According to LAK, O4ScTa (P-4m2, tetragonal) (at 2.5 GPa) has a hole effective mass mh* harmonically averaged over directions of 1.181 m_e.

At the CHGNet 0.3.0 (machine-learned potential) level, C11b AlCr2 (+2% uniaxial strain along [110], other dimensions held) (remark: without LO-TO splitting) shows a highest optical phonon frequency at Γ of 315 cm⁻¹.

At the r2SCAN level, C5HfTa2V2 (Immm, orthorhombic) (-0.8% biaxial strain in the (010) plane) shows a volume of 10 Å^3/atom.

According to GW (G₀W₀@PBEsol), CsORb (F-43m, cubic) (-0.5% biaxial strain in the (001) plane) has a computed energy band gap of 2.7 eV.

At the PET-OMat-S (machine-learned potential) level, BrCl2Cs3IRb (P4/mmm, tetragonal) (remark: without LO-TO splitting) shows a highest optical phonon frequency at Γ of 92 cm⁻¹.

According to PBE, Ti2Co3Al3 (P-4m2) (+1.5% biaxial strain in the (001) plane) has a strain perpendicular to the (001) plane of -1.827 %.

At the SevenNet-l3i5 (machine-learned potential) level, InN6Sc5 (Cmmm, orthorhombic) (-1% biaxial strain in the (100) plane) shows a strain energy per atom of 2.973 meV atom⁻¹ and an average in-plane normal stress (+ tensile, − compressive) of -4.139 GPa.

According to PBE, SnSrTi2O6 (Amm2) has a volume of 14 Å^3/atom.

According to LDA, CuO2Zn (P4mm, tetragonal) has a N(E) within ~0.2 eV of EF of 0.216 states/eV per atom and an average Fermi velocity of 5.453 10⁵ m/s.

At the SevenNet-l3i5 (machine-learned potential) level, HfO6Pb2Sn (I4/m, tetragonal) (+1.6% biaxial strain in the (100) plane) shows a strain energy per atom of 5.845 meV atom⁻¹ and an average in-plane normal stress (+ tensile, − compressive) of 4.072 GPa.

At the PBEsol level, O4SiSn (C222_1, orthorhombic) shows a largest O–ligand distance in the first coordination shell of 1.646 angstrom.

According to SevenNet-0 (machine-learned potential), Cs2FCl (P4/mbm) (on the lattice of Cs2FBr) (remark: without LO-TO splitting) has a highest optical phonon frequency at Γ of 183 cm⁻¹.

At the PBE level, Ag2Co3Cu (P3m1, trigonal) (+0.8% biaxial strain in the (0001) plane) shows a volume of 14 Å^3/atom.

At the PET-OMat-S (machine-learned potential) level, GeSc2SiV2 (P4mm, tetragonal) (+2% uniaxial strain along [100], other dimensions held) shows a strain energy per atom of 2.511 meV atom⁻¹ and a σ_uniaxial (tensile > 0) of 2.342 GPa.

At the PBEsol level, a sheet of BiSb3Se3Te3 shows a computed energy band gap of 0.5 eV.

According to PBEsol, Co6TaTi2 (C222, orthorhombic) has a total magnetic moment per atom of 0.3 μB per atom.

According to PBEsol, Al3La3N2O6 (Cm, monoclinic) (+3% uniaxial strain along [010], other dimensions held) has an avg. NN distance rNN of 1.930 angstrom, a shortest La–neighbor distance in the first coordination shell of 2.305 angstrom and a largest La–ligand distance in the first coordination shell of 2.654 angstrom.

According to PW91, GeO8Si3 (P2/m, monoclinic) has a hole effective mass mh* harmonically averaged over directions of 1.299 m_e.

At the PBEsol level, Mg4O6SnZn (P2/m, monoclinic) (at 2 GPa) shows a hole effective mass mh* harmonically averaged over directions of 1.585 m_e.

At the RPBE level, HfN3TiV (C2/m, monoclinic) (remark: doubtful: it includes the strain energy of another functional's geometry) shows an E_f of -1.5 eV per atom.

According to r2SCAN, AsB3O6 (C2) (+2% uniaxial strain along [001]) has a volume of 11 Å^3/atom.

According to r2SCAN, V10Sn3Si3 (P-62m) (-2.4% biaxial strain in the (10-10) plane) (remark: doubtful) has a strain energy per atom of 15.64 meV atom⁻¹.

At the PW91 level, delta-NNb (remark: doubtful) shows an average Fermi velocity of 8.092 10⁵ m/s.

At the PBE level, GaAlN2 (P3m1) shows a volume of 11 Å^3/atom.